First-principles data

According to optB88-vdW//r2SCAN+rVV10, the reaction Ge-H* + HfCp(NMe2)3 → Ge-Hf(C5H5)(NMe2)2* + HNMe2 (HfCp(NMe2)3 = (cyclopentadienyl)tris(dimethylamido)hafnium) on H/Si0.5Ge0.5(100)-(2×1) (two H per dimer, one on each atom) (1.22 nm² supercell) (remark: not checked against measurements; one random arrangement of the alloy) has a ΔEr for forming the adsorbed products from the non-interacting reactants of -1.10 eV, a reaction energy from the separated reactants to the separated products of -0.59 eV and a product desorption energy of 0.51 eV. According to rev-vdW-DF2//r2SCAN+rVV10, the reaction C4H12NSi* → CH3* + C3H9NSi* at a full inhibitor layer of bis(dimethylamino)dimethylsilane (bound by SiMe2(NMe2)2 → SiC4H12N* + C2H6N*; 1.3 per nm²) on pristine cubic TaN(100), distorted (1.54 nm² supercell) (remark: r2SCAN+rVV10 missed its lab check on layers' densities and losses; a structure isn't fully relaxed; its electronic state is in doubt; the ideal slab's distortion is peculiar to this cell; the products may lie far above their lowest places) has a ΔE_rxn (adsorbed products) of 0.48 eV. According to optB88-vdW//r2SCAN+rVV10, the reaction Si-H* + Ru(acac)2(CO)2 → Si-Ru(acac)(CO)2* + Hacac (Ru(acac)2(CO)2 = bis(acetylacetonato)dicarbonylruthenium) on H-terminated Si(100)-(2×1), one H per surface dimer atom (2.36 nm² supercell) (remark: not checked against measurements) has a ΔEr for forming the adsorbed products from the non-interacting reactants of -0.79 eV, a reaction energy from the separated reactants to the separated products of -0.63 eV and a product desorption energy of 0.16 eV. At the optB88-vdW//r2SCAN+rVV10 level, the reaction C4H10O3P* + H2 → BuPO3H2 + H* at a full inhibitor layer of butylphosphonic acid (bound by BuPO3H2 + OH* → PC4H10O3* + H2O; 1.4 per nm²) on model native oxide of W: a-WO3, 4.1 OH nm⁻² (1.46 nm² supercell) (remark: r2SCAN+rVV10 missed its lab check on layers' densities and losses; one patch of a glass that a learned potential made; other bonds change too) shows a reaction energy from the separated reactants to the separated products of 2.65 eV and a product desorption energy of 1.29 eV. According to RPBE//r2SCAN+rVV10, the reaction C8H17S* → C8H17* + S* at a full inhibitor layer of 1-octanethiol (bound by OctSH → C8H17S* + ½ H2; 5.7 per nm²) on bare Ru(0001) (1.57 nm² cell) (remark: r2SCAN+rVV10 missed its lab check on layers' densities and losses; the products may lie far above their lowest places) has a ΔE_rxn (adsorbed products) of 0.68 eV. According to r2SCAN+rVV10, the reaction MoCl5 → MoCl4* + Cl* at a full inhibitor layer of imidazole (bound by imidazole → C3H3N2* + ½ H2; 6.1 per nm²), less one molecule per cell, on bare W(110) (1.48 nm² cell) (remark: not checked against measurements; the inhibitors move aside, over an unknown barrier) has a ΔEr for forming the adsorbed products from the non-interacting reactants of -3.62 eV. At the r2SCAN+rVV10 level, the reaction SiC5H14N* → SiC4H12N* + CH* + H* at a full inhibitor layer of (dimethylamino)trimethylsilane (bound by SiMe3(NMe2) → SiC5H14N* + ½ H2; 1.9 per nm²) on bare Ir(111) (1.59 nm² cell) (remark: this method missed its lab check on layers' densities and losses; other bonds change too; the products may lie far above their lowest places) shows a ΔE_rxn (adsorbed products) of -1.08 eV. At the rev-vdW-DF2//r2SCAN+rVV10 level, the reaction GaCl3 → GaCl2* + Cl* at a full inhibitor layer of aniline (bound by aniline → C6H6N* + ½ H2; 4.5 per nm²), less one molecule per cell, on pristine (100) surface of TiN (1.78 nm² supercell) (remark: not checked against measurements) shows a ΔEr for forming the adsorbed products from the non-interacting reactants of -2.27 eV. At the rev-vdW-DF2//r2SCAN+rVV10 level, the reaction HfCl4 → HfCl3* + Cl* at a full inhibitor layer of butylphosphonic acid (bound by BuPO3H2 → PC4H10O3* + H*; 2.8 per nm²) on wurtzite CoO(0001) with 5.7 bridging OH per nm² (a model of cobalt's native oxide) (1.40 nm² cell) (remark: not checked against measurements; other bonds change too; this method nearly closes the oxide's gap) shows a ΔEr for forming the adsorbed products from the non-interacting reactants of -1.73 eV. At the HSE06-D3(BJ)//r2SCAN+rVV10 level, the reaction MoO2(acac)* + H2 → MoHO2* + Hacac on a-TiO2/O-MoO2(acac)* with 4.1 OH nm⁻², formed via O-H* + MoO2(acac)2 → O-MoO2(acac)* + Hacac (1.46 nm² supercell) (remark: not checked against measurements; one patch of a glass that a learned potential made; the precursor's own reaction is doubtful) shows a ΔEr for forming the adsorbed products from the non-interacting reactants of 0.46 eV, a reaction energy from the separated reactants to the separated products of 1.88 eV and a product desorption energy of 1.41 eV. At the optB88-vdW//r2SCAN+rVV10 level, the reaction O-H* + Hf(NMe2)4 → O-Hf(NMe2)3* + HNMe2 (Hf(NMe2)4 = tetrakis(dimethylamido)hafnium) at a full inhibitor layer of benzotriazole (bound by benzotriazole + OH* → C6H4N3* + H2O; 4.2 per nm²) on amorphous HfO2 with 6.7 OH per nm² (1.19 nm² cell) (remark: not checked against measurements; a surface atom is drawn up, over an unknown barrier; one patch of a glass that a learned potential made) shows a ΔEr for forming the adsorbed products from the non-interacting reactants of 0.96 eV and a reaction energy from the separated reactants to the separated products of 1.11 eV. At the optB88-vdW//r2SCAN+rVV10 level, the reaction O-H* + Ru(PhEt)(Et-chd) → O-Ru(Et-chd)(PhEt·H)* (Ru(PhEt)(Et-chd) = (1-ethyl-1,4-cyclohexadiene)(ethylbenzene)ruthenium) on SiC (4H polytype, (0001) surface, one OH bound to each top Si) (0.98 nm² supercell) (remark: not checked against measurements; on the hexagonally stacked one of this polytype's two terraces) shows a ΔEr for forming the adsorbed products from the non-interacting reactants of 0.41 eV. At the ωB97M-V//r2SCAN+rVV10 level, the reaction OMe* + HfCl4 → Cl* + HfCl3(OMe) on α-cristobalite SiO2(101) with 4.9 OCH3 per nm² (1.63 nm² cell) (remark: not checked against measurements) shows a ΔEr for forming the adsorbed products from the non-interacting reactants of -0.02 eV, a reaction energy from the separated reactants to the separated products of 0.38 eV and a product desorption energy of 0.40 eV. According to rev-vdW-DF2//r2SCAN+rVV10, the reaction HfCl4 → HfCl3* + Cl* at a full inhibitor layer of 3-hexyne (bound by hexyne + H* → C6H11*; 2.8 per nm²) on Cu2O(100) with 5.6 bridging OH per 100 Å² (model for the native oxide on copper) (1.43 nm² supercell) (remark: not checked against measurements; in the adsorbed product the ligand only bridges to the surface) has a ΔEr for forming the adsorbed products from the non-interacting reactants of -1.07 eV. According to optB88-vdW//r2SCAN+rVV10, the reaction ZnEt2 → ZnEt* + Et* (ZnEt2 = diethylzinc) at a full inhibitor layer of butanethiol (bound by BuSH → C4H9S* + ½ H2; 5.9 per nm²) on bare Mo(110) (1.54 nm² cell) (remark: not checked against measurements; the inhibitors move aside, over an unknown barrier) has a ΔEr for forming the adsorbed products from the non-interacting reactants of 0.78 eV. At the rev-vdW-DF2//r2SCAN+rVV10 level, the reaction Ru(EtCp)2 → C14H17Ru* + H* (by C-H scission; Ru(EtCp)2 = bis(ethylcyclopentadienyl)ruthenium) at a full inhibitor layer of butyl(dimethylamino)dimethylsilane (bound by SiMe2(nBu)(NMe2) → SiC8H20N* + ½ H2; 1.3 per nm²) on bare Cu(111) surface (1.48 nm² supercell) (remark: not checked against measurements) shows a ΔEr for forming the adsorbed products from the non-interacting reactants of 0.05 eV. According to optB88-vdW//r2SCAN+rVV10, the reaction O-H* + HfCl4 → O-HfCl3* + HCl on hydroxylated rutile-type SnO2(110) with 4.7 μ1-OH and 4.7 μ2-OH per nm² (1.29 nm² supercell) (remark: not checked against measurements; sensitive to the slab's thickness) has a ΔEr for forming the adsorbed products from the non-interacting reactants of -1.08 eV, a reaction energy from the separated reactants to the separated products of -0.65 eV and a product desorption energy of 0.43 eV. According to r2SCAN+rVV10, the reaction O-H* + Ru(dmbd)(CO)3 → O-Ru(CO)3(dmbd·H)* (Ru(dmbd)(CO)3 = tricarbonyl(2,3-dimethylbutadiene)ruthenium) on amorphous InGaZnO4 with 6.9 OH/nm² (1.16 nm² supercell) (remark: not checked against measurements; one patch of a glass that a learned potential made; the slab has a lower form) has a ΔEr for forming the adsorbed products from the non-interacting reactants of 0.20 eV. According to r2SCAN+rVV10, the reaction Ru(C5H5)(CO)2* + H2 → RuH(C5H5)(CO)2* + H* (with that H on an atom that held the fragment) on β-Si3N4(0001) with 6.0 OH and 6.0 NH per nm², carrying the product of O-H* + RuCpEt(CO)2 → O-Ru(C5H5)(CO)2* + C2H6 (1.50 nm² supercell) (remark: not checked against measurements; a product has no bond to the surface, and might desorb; other bonds change too; the slab has a lower form) has an annealed-surface reaction energy, separated reactants to adsorbed products of -0.75 eV. At the r2SCAN+rVV10 level, the reaction O-[C4H12NSi]* + Ru(EtCp)2 → O-Ru(EtCp)* + [C4H12NSi]EtCp (Ru(EtCp)2 = bis(ethylcyclopentadienyl)ruthenium) at a full inhibitor layer of bis(dimethylamino)dimethylsilane (bound by SiMe2(NMe2)2 + H* → SiC4H12N* + C2H7N; 2.0 per nm²) on OH-terminated a-MoO3 (4.1 OH/nm²) as a model for molybdenum native oxide (1.46 nm² supercell) (remark: not checked against measurements; one patch of a glass that a learned potential made) shows a reaction energy from the separated reactants to the separated products of 2.53 eV. According to rev-vdW-DF2//r2SCAN+rVV10, the reaction Hf(NMe2)4 → Hf(NMe2)3* + NMe2* (Hf(NMe2)4 = tetrakis(dimethylamido)hafnium) at a full inhibitor layer of (dimethylamino)trimethylsilane (bound by SiMe3(NMe2) + H* → SiC3H9* + C2H7N; 2.8 per nm²) on hydroxylated w-ZnO(0001) with 5.6 bridging OH nm⁻² (1.44 nm² supercell) (remark: not checked against measurements; in the adsorbed product the ligand only bridges to the surface; the polar slab has an unscreened field) has a ΔEr for forming the adsorbed products from the non-interacting reactants of 1.35 eV. At the r2SCAN+rVV10 level, the reaction Hf(NMe2)4 → C8H23HfN4* + H* (by C-H scission; Hf(NMe2)4 = tetrakis(dimethylamido)hafnium) at a full inhibitor layer of butanal (bound by butanal → C4H7O* + ½ H2; 5.4 per nm²) on bare Pt(111) surface (1.67 nm² supercell) (remark: not checked against measurements; a product has no bond to the surface, and might desorb; the inhibitors move aside, over an unknown barrier; the reference layer relaxed to a lower form) shows a ΔEr for forming the adsorbed products from the non-interacting reactants of 0.42 eV. According to HSE06-D3(BJ)//r2SCAN+rVV10, the reaction [C6H6N]* + MoCl5 → Cl* + [C6H6N]MoCl4 at a full inhibitor layer of aniline (bound by aniline + OH* → C6H6N* + H2O; 3.3 per nm²) on hydroxylated hexagonal La2O3(0001), with 10.0 OH per nm² (1.20 nm² cell) (remark: not checked against measurements; other bonds change too; the slab has a lower form; the surface has many forms, and lower ones may exist) has a reaction energy from the separated reactants to the separated products of -1.92 eV. At the optB88-vdW//r2SCAN+rVV10 level, the reaction Ru(acac)3 → C15H20O6Ru* + H* (by C-H scission; Ru(acac)3 = tris(acetylacetonato)ruthenium) on bare C54-TiSi2(001) (1.57 nm² cell) (remark: not checked against measurements; other bonds change too; the slab has a lower form) shows a ΔEr for forming the adsorbed products from the non-interacting reactants of -5.61 eV.